DFT results

With optB88-vdW, we obtain for rutile-type IrO₂ a density of states within about 0.2 eV of the Fermi level of 0.494 states/eV per atom.